Calculated properties

Crystal & Case & Theory & Remark & Result \\
\hline
clean Ge(001)-(2×1) surface, εxx = εyy = −3.0% & reaction BH3(g) → BH2* + H* (dissociative adsorption) at the two atoms of one dimer (bare Ge and bare Ge), lateral cell area of 2.41 nm² & r2SCAN+rVV10 & - & change in activation energy on including ZPE, with the adsorbed state as the initial state -0.05 eV; zero-point correction to ETS, with the separated reactants as the zero of energy 0.04 eV; ZPE(adsorbed state before reaction) − ZPE(separated reactants) 0.09 eV \\
hydroxylated (010) surface of β-Ga2O3 with terminal and bridging OH densities of 5.8 and 5.8 nm⁻², respectively & reaction OH* + aniline → NHPh* + H2O (surface group's replacement), lateral cell area of 1.37 nm² & r2SCAN+rVV10 & - & change in activation energy on including ZPE, with the adsorbed state as the initial state -0.15 eV; zero-point correction to ETS, with the separated reactants as the zero of energy -0.09 eV; ZPE(adsorbed state before reaction) − ZPE(separated reactants) 0.06 eV; zero-point energy correction to the reaction energy from the separated reactants to the separated products -0.10 eV \\
bare silicon (001) wafer surface, 2×1 reconstructed & reaction H2S(g) → SH* + H* (dissociative adsorption) at the two atoms of one dimer (bare Si and bare Si), lateral cell area of 2.36 nm² & r2SCAN+rVV10 & - & change in activation energy on including ZPE, with the adsorbed state as the initial state -0.08 eV; zero-point correction to ETS, with the separated reactants as the zero of energy 0.00 eV; ZPE(adsorbed state before reaction) − ZPE(separated reactants) 0.08 eV; ZPE correction to the reaction energy, separated reactants → product 0.08 eV \\
Cu(111) with 1.1 F per nm² on its terrace & etch step *CuF + *F → CuF2(g) (the Cu is an adatom, and takes F from the terrace), 0.88 nm² cell & r2SCAN+rVV10 & - & zero-point-energy contribution to the activation barrier -0.02 eV \\
alpha-cristobalite SiO2 (101) surface, single silanol coverage 4.9 /nm² & reaction O-SiHCl2* + H2O → O-SiHCl(OH)* + HCl (co-reactant's ligand exchange; following O-H* + SiHCl3 → O-SiHCl2* + HCl; the grafted Si is bonded to one O of the surface), lateral cell area of 1.63 nm² & r2SCAN+rVV10 & the saddle covers only part of the step & change in activation energy on including ZPE, with the adsorbed state as the initial state 0.00 eV; zero-point correction to ETS, with the separated reactants as the zero of energy 0.12 eV \\
otherwise H-passivated 4H-SiC(000-1) & reaction NH3(g) → NH2* + H* (dissociative adsorption) at two neighbouring top atoms (bare C and bare C), lateral cell area of 0.98 nm² & r2SCAN+rVV10 & - & change in activation energy on including ZPE, with the adsorbed state as the initial state -0.12 eV; zero-point correction to ETS, with the separated reactants as the zero of energy 0.05 eV; ZPE(adsorbed state before reaction) − ZPE(separated reactants) 0.17 eV; ZPE correction to the reaction energy, separated reactants → product 0.12 eV \\
clean Si(001)-2×1 & reaction SnCl2(g) → SnCl2* (addition to dangling bonds; the Sn atom bridges the two sites) at neighbouring atoms of two dimers in one row (bare Ge and bare Ge), 2.36 nm² cell & r2SCAN+rVV10 & other bonds change too; the saddle covers only part of the step; the saddle may be that of another motion & change in activation energy on including ZPE, with the adsorbed state as the initial state 0.00 eV; zero-point correction to ETS, with the separated reactants as the zero of energy 0.04 eV \\
β-Si3N4(0001) with 6.0 × 10¹⁴ NH2/cm² and 6.0 × 10¹⁴ NH/cm² & etch step (*N)2SnF2 + HCl(g) → (*N)SnClF2 + *NH (HCl breaking the Sn-N back bond; once the site has reacted with 1 HF; Sn in place of the reacting Si atom; the site also has a dative bond to *NH2), 1.50 nm² slab model & r2SCAN+rVV10 & a lower adsorbed state, with the proton already passed, may exist; a proton is already shared or passed in the adsorbed state & ΔE_ZPE, adsorbed reactant to TS -0.10 eV; ΔE_ZPE of adsorption into the pre-reaction state 0.13 eV \\
hydroxylated m-ZrO2(-111), OH_br density = 4.5 nm⁻² (br = bridging) & reaction O-H* + ZrCp(NMe2)3 → O-Zr(NMe2)3* + CpH (first ligand exchange), lateral cell area of 1.33 nm² & r2SCAN+rVV10 & the saddle covers only a later part of the step & ZPE correction to the activation barrier, measured from the start of the path -0.12 eV; zero-point correction to ETS, with the separated reactants as the zero of energy -0.17 eV \\
CuCl(110) & ligand transfer Cl* + H(Me2amd) → Me2amd* + HCl (Me2amd = N,N'-dimethylacetamidinate), which hands Me2amd to a top Cu atom (originally bonded to 3 Cl), 1.60 nm² cell & r2SCAN+rVV10 & the whole slab distorted, so it may not be the real surface & ZPE(TS) − ZPE(adsorbed state) -0.14 eV; ZPE(TS) − ZPE(separated reactants) -0.12 eV; ZPE correction to E_ads before reaction 0.01 eV \\
F-covered Ru(0001) (4.0 F atoms per nm² on the terrace) & etch step *RuO2 + *F → RuO2F(g) (the Ru is an adatom, and takes F from the terrace), A = 1.01 nm² per surface cell & r2SCAN+rVV10 & a structure isn't fully relaxed; the saddle covers only part of the step & ZPE correction to the activation energy (from the start of the reaction path) -0.01 eV \\
a-AlF3 & ligand transfer F* + SiCl2(CH3)2 → Cl* + SiFCl(CH3)2, which hands Cl to a top Al atom (originally bonded to 5 F), A = 1.39 nm² per surface cell & r2SCAN+rVV10 & one site of one small amorphous model & ZPE(TS) − ZPE(adsorbed state) 0.00 eV; ZPE(TS) − ZPE(separated reactants) 0.02 eV; ZPE correction to E_ads before reaction 0.03 eV; zero-point energy correction to the reaction energy, from separated reactants to separated products 0.00 eV \\
Mo(110) with 3.6 Cl per nm² on its terrace & etch step *MoOCl2 + *Cl → MoOCl3(g) (the Mo is an adatom, and takes Cl from the terrace), 1.12 nm² cell & r2SCAN+rVV10 & the saddle may be that of another motion & zero-point-energy contribution to the activation barrier 0.00 eV \\
hydroxylated α-Al2O3(0001), with 15.3 bridging OH per nm² & reaction O-H* + HfBr4 → O-HfBr3* + HBr (first ligand exchange), 1.37 nm² cell & r2SCAN+rVV10 & - & change in activation energy on including ZPE, with the adsorbed state as the initial state -0.19 eV; zero-point correction to ETS, with the separated reactants as the zero of energy -0.17 eV; ZPE(adsorbed state before reaction) − ZPE(separated reactants) 0.02 eV; zero-point energy correction to the reaction energy from the separated reactants to the separated products -0.16 eV \\
F-covered Nb(110) (0.8 F atoms per nm² on the terrace) & etch step *NbOF2 + *F → NbOF3(g) (the Nb is an adatom, and takes F from the terrace), A = 1.23 nm² per surface cell & r2SCAN+rVV10 & its electronic state is in doubt; the saddle may be that of another motion & zero-point-energy contribution to the activation barrier -0.01 eV \\
fluorinated monoclinic HfO2(-111), with 18.3 F per nm² & etch step *HfF4 + HCl(g) → *HfF4-Cl + H (on 1 O) (HCl splitting its H-Cl bond), at a site where one Hf atom starts bonded to O at 1.96, O at 1.98, O at 2.22, F at 2.01, F at 2.05, F at 2.14, F at 2.34 Å, 1.31 nm² cell & r2SCAN+rVV10 & the surface is metastable, as it has a lower form & ZPE(TS) − ZPE(adsorbed state) -0.05 eV; ZPE(TS) − ZPE(separated reactants) 0.01 eV; ZPE correction to E_ads before reaction 0.06 eV; ZPE correction to the reaction energy (separated reactants → product) 0.14 eV \\
GaN(0001) with co-adsorbed H on surrounding sites & reaction SiH2(g) + NH2* → NH(SiH3)* (insertion in a surface bond) at a surface Ga atom, H on 3 of every 4 surface atoms, including a neighbouring Ga, 1.05 nm² slab cell & r2SCAN+rVV10 & the surface rearranged as it relaxed & change in activation energy on including ZPE, with the adsorbed state as the initial state -0.24 eV \\
bare Co(0001) & etch step NF3(g) → 2 F (each on 3 Co) + NF (on 3 Co) (NF3 breaking its N-F bond), 0.84 nm² cell & r2SCAN+rVV10 & - & ZPE(TS) − ZPE(adsorbed state) -0.04 eV; ZPE(TS) − ZPE(separated reactants) -0.04 eV; ZPE correction to E_ads before reaction -0.01 eV; ZPE correction to the reaction energy (separated reactants → product) -0.02 eV \\